First-principles data

* gaseous SiF3(NHtBu), name: (tert-butylamino)trifluorosilane: binary-encounter-Bethe (BEB) theory on Hartree-Fock orbitals with an ωB97M-V threshold (remark: not checked against measurements) total EI cross section (70 eV) 16.1 Å², total EI cross section (100 eV) 16.4 Å², total EI cross section (200 eV) 13.9 Å², total EI cross section (500 eV) 8.59 Å², total EI cross section (1000 eV) 5.32 Å²
* Mg/Sn co-doped rocksalt AlN with 12.5% Mg and 12.5% Sn on the cation sites, zero stress, one Al36Mg6Sn6N48 special quasirandom structure (SQS): r2SCAN+rVV10 (remark: this method missed its lab check) energy above the wurtzite phase 287.6 meV per formula unit
* PhEt adsorbed on Mo(321), PhEt: ethylbenzene: RPBE//rev-vdW-DF2 (remark: the same calculation in rev-vdW-DF2 missed its lab check on binding energies) G_ads (harmonic), 10 Pa, 200 °C 0.48 eV, G_ads (harmonic), 10 Pa, 300 °C 0.78 eV, G_ads (harmonic), 10 Pa, 400 °C 1.06 eV
* β-SiC, platinum incorporated on the silicon sublattice (Pt_Si), defects of charge +2 at 1 × 10²⁰ cm⁻³, no scattering by free electrons or holes: r2SCAN + T-matrix and Boltzmann transport (remark: this method missed its lab check on dopants that give free carriers; the defect's scattering is probably a little low) decrease in the lattice contribution to the thermal conductivity at 300 K 67 %, increase in inverse thermal conductivity at 300 K 3.9 m K/kW
* [PbF4]²⁻ in aqueous solution, sawhorse geometry, spin singlet: B3LYP-D4/C-PCM with no outer waters maximum harmonic vibrational wavenumber 332 cm⁻¹
* amorphous multicomponent oxide with In, Ga and Zn cations in a mole ratio of 2:1:3, O atom (bonded to 2 In and 1 Ga; 3.80 Å from the defect) at an O vacancy (charge +2; the missing O was bonded to 1 In, 1 Ga and 2 Zn; nearest metals Zn at 2.1 Å, Zn at 2.2 Å, In at 2.4 Å, Ga at 2.5 Å and In at 3.0 Å): DFT-r2SCAN (remark: not checked against measurements; a learned potential made the glass; without the cell's charged background, about 0.2 eV higher per unit of positive charge; with the core hole its sign may differ) O 1s binding energy shift without final-state effects, relative to the O average in the defect-free film -0.27 eV, O 1s BE shift (initial state only, same atom, defective minus pristine) 0.01 eV
* wurtzite GaN, hydrogen-fluorine pair (H_i–F_N), charge +1, C1 symmetry, local vibrational mode: the highest of 4: RPBE at r2SCAN's lattice harmonic vibrational frequency (72-site supercell, single k-point) 1914 cm⁻¹
* gaseous SiH2(NMe3), name: dihydrido(trimethylamine)silicon: ωB97M-V//ωB97X-D3(BJ) (remark: the ion is at best metastable) Si(3p) character of the attached electron's orbital after anion fragmentation 97 %, r_rms of the excess-electron orbital (fragmented anion) 2.1 angstrom
* Cl substituting for Si at the (103)[010] symmetric tilt grain boundary in C11b MoSi2, one solute atom per 0.99 nm²: DFT-PBEsol (remark: not checked against measurements) Rice-Wang ΔW_sep per solute, most favorable free-surface site on either side of the fracture (< 0 embrittling) -3.67 eV
* amorphous multicomponent oxide with In, Ga and Zn cations in a mole ratio of 3:1:2, O atom (neighbours Zn at 1.94 Å (which has 3 O), Zn at 1.97 Å (4 O), Zn at 1.99 Å (4 O), Zn at 2.00 Å (4 O); 3.18 Å from the defect) at an O vacancy (charge 0; the missing O was bonded to 1 In, 1 Ga and 2 Zn; nearest metals Ga at 1.8 Å, Zn at 1.9 Å, Zn at 2.4 Å, In at 2.5 Å and In at 3.4 Å): r2SCAN with a full core hole (remark: such values missed their lab check; a learned potential made the glass) O K-edge absorption onset shift relative to the same atom without the defect -0.50 eV, O K-edge absorption centroid shift relative to the same atom without the defect 0.05 eV
* freestanding (001)-oriented monoclinic HfO2 (P21/c) thin film with a thickness of 6 cation layers, O → NH substitution, 2 per 26 Å² on each side: r2SCAN+rVV10 (remark: not checked against measurements; sensitive to the arrangement of H) absolute vacuum-level difference between the two surfaces 0.00 eV, ionisation energy change ΔIE from the bare film (bulk band-edge reference, two-face average) -1.95 eV
* AlMe2Cl adsorbed on Si0.5Ge0.5(100)-(2×1), with one Cl on each dimer atom, molecular adsorbate, areal density 0.82 nm⁻²: RPA@PBEsol//r2SCAN+rVV10 (remark: not checked against measurements; one random arrangement of the alloy; counts from the monomer, though the vapour can be largely dimers; at best metastable, as a reacted form is lower in r2SCAN+rVV10) adsorption energy (negative if bound) -0.38 eV
* decomposition of surface-bound CH2CHCH2 to surface-bound CH2CHCH and hydrogen adatom on Ni(111): rev-vdW-DF2 (remark: not checked against measurements) reaction energy at infinite separation of the adsorbed species 0.00 eV
* electron-impact cracking of RhF(CO)3 gas to RhF(CO)2⁺ + CO + 2e⁻: r2SCAN-D4//ωB97X-D3(BJ) (remark: not checked against measurements) thermodynamic threshold energy at 0 K 10.91 eV
* bare TiN(100) surface, reaction Ru(EtCp)(dmpd) → Ru(dmpd)* + EtCp* (Ru(EtCp)(dmpd) = (2,4-dimethylpentadienyl)(ethylcyclopentadienyl)ruthenium) at a full inhibitor layer of pyridine (bound by pyridine → C5H4N* + ½ H2; 4.5 per nm²), less one molecule per cell,, 1.78 nm² periodic slab model: rev-vdW-DF2//r2SCAN+rVV10 (remark: not checked against measurements; from a constrained structure, not a true saddle; its electronic state is in doubt) activation energy Ea referenced to the adsorbed state 6.50 eV
* adsorbate-free m-HfO2(-111), reaction Hf(tfac)* + Htfac(g) → Hf(tfac)2* + H* (on O) (tfac = trifluoroacetylacetonate) at a top Hf atom (originally bonded to 6 O), in-plane supercell area: 1.31 nm2: r2SCAN+rVV10 (remark: not checked against measurements; a state may be metastable) ΔE_uptake of the ligand -2.37 eV
* tetragonal P42/nmc Hf0.5Zr0.5O2, epitaxial constraint: polar phase (011), biaxial strain -3%, orientation of lowest energy for this phase, 1 SQS, Hf16Zr16O64: DFT (LDA) (remark: the same calculation in r2SCAN+rVV10 missed its lab check; the tetragonal cell is distorted, and is tetragonal only on average) εr^S (static, mean) 18.5, static κ normal to the film at fixed strain, fourfold axis about 45° off the film normal 15.2, lowest principal static dielectric constant at constant strain 14.1, ε2^S (static, ε1^S ≤ ε2^S ≤ ε3^S, principal values) 19.8, greatest principal value of the static relative permittivity tensor at zero strain change 21.6
* amorphous SiO2 with one OH group to six Si (modelled as Si36O75H6), one HCl molecule, at one cell's bottleneck, centred 2.42 Å from the nearest atom of the undisturbed glass, closest contact H to O 2.29 Å: PBE0-D3(BJ) on r2SCAN+rVV10 geometries (remark: not checked against measurements; the glass is a bond-switching model; a lower path may be missing) activation energy for permeation, from the gas phase to the top of the easiest path through the glass 0.34 eV, activation energy for diffusion, from the most stable site to the top of the easiest path through the glass 0.89 eV
* amorphous-phase In2O3, O atom (neighbours In at 2.03 Å (which has 4 O), In at 2.08 Å (6 O), In at 2.09 Å (5 O); 2.72 Å from the defect) at an O vacancy holding one H (charge +1; as H on metal; the missing O was bonded to 4 In; nearest metals In at 2.0 Å, In at 2.1 Å, In at 2.4 Å, In at 2.4 Å and In at 3.7 Å): r2SCAN ΔSCF (remark: not checked against measurements; a learned potential made the glass; without the cell's charged background, about 0.2 eV higher per unit of positive charge) ΔEB(O 1s) with respect to the pristine-film O average 0.13 eV
* amorphous Si2N2O surface terminated with 1.7 NH2, 3.4 OH and 3.4 NH groups per nm², band of the N-H stretch of hydrogen-bonded NH bonded to two Si (the lower in wavenumber of 2 such; one mode per cell), slab model with a cell area of 1.2 nm²: DFT-PBEsol (remark: one small patch, and a learned potential made the glass) mean length of the bonds involved in the stretch 1.034 angstrom
* gas-phase dissociative electron attachment e⁻ + P(iPr)Cl2 → P(iPr)Cl⁻ + Cl: CCSD(T)//ωB97X-D3(BJ) (remark: not checked against measurements) thermodynamic threshold energy at 0 K 2.15 eV
* diamond (C), substitutional arsenic dopant (As_C), total magnetic moment 0 μB for q = +1 and 1 μB for q = 0: HISS (remark: from an extrapolated curve; such barriers missed their lab check, and real ones can be far lower) classical barrier to electron trapping by the defect in charge state +1, from configuration-coordinate curves 0.07 eV
* the aqueous cleavage of the Si-N bond of Si(OH)3-NHSiH3 (a cluster model of silicon nitride) by water (helped by H2PO4⁻), 3 further explicit waters, etchant at 1 mol/L, associative path: ωB97M-V/C-PCM//B3LYP-D4 (remark: this method missed its lab check; in ωB97M-V/SMD it lies below a neighboring minimum, so is no barrier from that side) relative Gibbs energy of TS2 (hydrogen transfer, 25 °C, separated reactants as zero) 33.8 kJ mol⁻¹
* the gas-phase dissociative ionization e⁻ + AlMe3(NMe3) → AlMe2(NMe3)⁺ + CH3 + 2 e⁻: r2SCAN-D4//ωB97X-D3(BJ) (remark: not checked against measurements) thermodynamic threshold energy at 0 K 8.15 eV